DFT results

According to r²SCAN, monoclinic SrHf2F10 (C2/c) has an electron band mass of 3.80 m₀.
According to r2SCAN+rVV10, monoclinic (H3O)4(SO4)2·9H2O (Cm) has an electron band mass of 0.55 m₀.
At the r²SCAN level, orthorhombic TlAg2HgF8 (F222) shows an electron band mass of 9.90 m₀.
According to r²SCAN, BiMgO3 (R-3) has an electron band mass of 0.72 m₀.